Within transition-state theory on PBEsol with r2SCAN+rVV10's prefactor, a single Pt adatom on Mo(211) (remark: the same calculation in r2SCAN+rVV10 missed its lab check on barriers) is found to have a Γ_hop per path in the easiest direction at 25 °C of 250000 s⁻¹, a Γ_hop per path in the easiest direction at 100 °C of 5.6e+06 s⁻¹, a Γ_hop per path in the easiest direction at 250 °C of 1.9e+08 s⁻¹ and a Γ_hop per path in the easiest direction at 400 °C of 1.4e+09 s⁻¹. a single Ga adatom on the Al(100) surface was studied in transition-state theory on RPBE with r2SCAN+rVV10's prefactor (remark: the same calculation in r2SCAN+rVV10 missed its lab check on barriers), where its Γ_hop per path in the easiest direction at 25 °C equals 2.5e+06 s⁻¹, its Γ_hop per path in the easiest direction at 100 °C equals 4.5e+07 s⁻¹, its Γ_hop per path in the easiest direction at 250 °C equals 1.2e+09 s⁻¹ and its Γ_hop per path in the easiest direction at 400 °C equals 7.3e+09 s⁻¹. Within transition-state theory on r2SCAN+rVV10, a single V adatom on the Ir(100) surface (remark: this method missed its lab check on barriers) is found to have a Γ_hop per path in the easiest direction at 25 °C of 5.3e-06 s⁻¹, a Γ_hop per path in the easiest direction at 100 °C of 0.022 s⁻¹, a Γ_hop per path in the easiest direction at 250 °C of 300 s⁻¹ and a Γ_hop per path in the easiest direction at 400 °C of 58000 s⁻¹. an isolated In adatom on the bare TiC(100) surface was studied in transition-state theory on r2SCAN+rVV10 (remark: this method missed its lab check on barriers), where its Γ_hop per path in the easiest direction at 25 °C equals 5.2e+08 s⁻¹, its Γ_hop per path in the easiest direction at 100 °C equals 2.2e+09 s⁻¹, its Γ_hop per path in the easiest direction at 250 °C equals 1.1e+10 s⁻¹ and its Γ_hop per path in the easiest direction at 400 °C equals 2.7e+10 s⁻¹. Within transition-state theory on PBEsol, a lone W adatom on two epitaxial Pt monolayers strained to the in-plane lattice of the underlying Ru(0001) (remark: not checked against measurements; the adatom is metastable, as it's lower once it enters or rearranges the surface; the added element's arrangement is assumed; the prefactor is assumed, and may be tenfold off) is found to have a Γ_hop per path in the easiest direction at 25 °C of 1.4e+10 s⁻¹, a Γ_hop per path in the easiest direction at 100 °C of 6.1e+10 s⁻¹ and a Γ_hop per path in the easiest direction at 250 °C of 3.4e+11 s⁻¹. a single Pt adatom on W(110) under 3% of biaxial compression was studied in transition-state theory on RPBE with r2SCAN+rVV10's prefactor (remark: not checked against measurements), where its Γ_hop per path in the easiest direction at 25 °C equals 110 s⁻¹, its Γ_hop per path in the easiest direction at 100 °C equals 11000 s⁻¹, its Γ_hop per path in the easiest direction at 250 °C equals 2.1e+06 s⁻¹ and its Γ_hop per path in the easiest direction at 400 °C equals 3.9e+07 s⁻¹. a single Cr adatom on bare NiSi(010), in the setting Pnma, whose b is the shortest axis was studied in transition-state theory on r2SCAN+rVV10 (remark: this method missed its lab check on barriers; the adatom is metastable, as it's lower once it enters or rearranges the surface; the thin slab distorts; the surface is metastable, as it has a lower form), where its Γ_hop per path in the easiest direction at 25 °C equals 0.0074 s⁻¹, its Γ_hop per path in the easiest direction at 100 °C equals 7.3 s⁻¹, its Γ_hop per path in the easiest direction at 250 °C equals 19000 s⁻¹ and its Γ_hop per path in the easiest direction at 400 °C equals 1.5e+06 s⁻¹. a single Cl adatom on the Zr(0001) surface was studied in transition-state theory on RPBE with PBEsol's prefactor (remark: the same calculation in r2SCAN+rVV10 missed its lab check on barriers; the program warned about an electronic state; the slab's magnetism may be an artefact; only a scale, as the barrier is under 3 kT), where its Γ_hop per path in the easiest direction at 400 °C equals 1.8e+11 s⁻¹. a single Ru adatom on Ta(110) with Mn in a quarter of its top layer was studied in transition-state theory on PBEsol (remark: not checked against measurements; the clean slab's structure differs between functionals; the added element's arrangement is assumed), where its Γ_hop per path in the easiest direction at 25 °C equals 1.7e-08 s⁻¹, its Γ_hop per path in the easiest direction at 100 °C equals 0.00020 s⁻¹, its Γ_hop per path in the easiest direction at 250 °C equals 8.6 s⁻¹ and its Γ_hop per path in the easiest direction at 400 °C equals 3200 s⁻¹. Within transition-state theory on r2SCAN+rVV10, an individual tin atom adsorbed on Si(111) whose outermost atoms are each terminated by one chlorine atom (remark: this method missed its lab check on barriers; a lower route may have been missed; the adatom is metastable, as it's lower once it enters or rearranges the surface; may depend on the cell and k-mesh) is found to have a Γ_hop per path in the easiest direction at 25 °C of 100000 s⁻¹, a Γ_hop per path in the easiest direction at 100 °C of 3.3e+06 s⁻¹, a Γ_hop per path in the easiest direction at 250 °C of 1.7e+08 s⁻¹ and a Γ_hop per path in the easiest direction at 400 °C of 1.5e+09 s⁻¹. Within transition-state theory on rev-vdW-DF2 with r2SCAN+rVV10's prefactor, an isolated Ta adatom on the bare NiAl(110) surface (remark: the same calculation in r2SCAN+rVV10 missed its lab check on barriers) is found to have a Γ_hop per path in the easiest direction at 25 °C of 0.011 s⁻¹, a Γ_hop per path in the easiest direction at 100 °C of 11 s⁻¹, a Γ_hop per path in the easiest direction at 250 °C of 28000 s⁻¹ and a Γ_hop per path in the easiest direction at 400 °C of 2.1e+06 s⁻¹. Within transition-state theory on r2SCAN+rVV10, a single Co adatom on monolayer h-BN under 3% of biaxial tension (remark: this method missed its lab check on barriers; only a scale, as the barrier is under 3 kT) is found to have a Γ_hop per path in the easiest direction at 400 °C of 2.5e+11 s⁻¹. a single Ag atom adsorbed on Cu(110) at a biaxial strain of −3% was studied in transition-state theory on PBEsol with r2SCAN+rVV10's prefactor (remark: not checked against measurements), where its Γ_hop per path in the easiest direction at 25 °C equals 1.8e+07 s⁻¹, its Γ_hop per path in the easiest direction at 100 °C equals 1.8e+08 s⁻¹, its Γ_hop per path in the easiest direction at 250 °C equals 2.5e+09 s⁻¹ and its Γ_hop per path in the easiest direction at 400 °C equals 1.1e+10 s⁻¹. Within transition-state theory on PBEsol with r2SCAN+rVV10's prefactor, a single Mg adatom on the Au(100) surface (remark: the same calculation in r2SCAN+rVV10 missed its lab check on barriers) is found to have a Γ_hop per path in the easiest direction at 25 °C of 22 s⁻¹, a Γ_hop per path in the easiest direction at 100 °C of 4400 s⁻¹, a Γ_hop per path in the easiest direction at 250 °C of 1.8e+06 s⁻¹ and a Γ_hop per path in the easiest direction at 400 °C of 5.2e+07 s⁻¹. Within transition-state theory on r2SCAN+rVV10, a single Cl adatom on Rh(100) (remark: this method missed its lab check on barriers; the program warned about an electronic state) is found to have a Γ_hop per path in the easiest direction at 25 °C of 1.6e+08 s⁻¹, a Γ_hop per path in the easiest direction at 100 °C of 1.1e+09 s⁻¹, a Γ_hop per path in the easiest direction at 250 °C of 9.3e+09 s⁻¹ and a Γ_hop per path in the easiest direction at 400 °C of 3.1e+10 s⁻¹. a single Mn adatom on diamond(111) with one H on each top C atom was studied in transition-state theory on r2SCAN+rVV10 (remark: this method missed its lab check on barriers; the search for paths was incomplete; a saddle lies slightly off the traced path; the prefactor is assumed, and may be tenfold off; only a scale, as the barrier is under 3 kT), where its Γ_hop per path in the easiest direction at 25 °C equals 5.5e+12 s⁻¹, its Γ_hop per path in the easiest direction at 100 °C equals 7.1e+12 s⁻¹, its Γ_hop per path in the easiest direction at 250 °C equals 1e+13 s⁻¹ and its Γ_hop per path in the easiest direction at 400 °C equals 1.3e+13 s⁻¹.